Task: estimate the r2SCAN meta-GGA result for LiMgGa₂ intermetallic (space group P2/m, #10) (remark: doubtful).
Answer: unit cell dimension a 4.908 Å, cell length b 6.006 Å and ⟨d⟩ from the Mg site to its 12 NNs 2.944 Å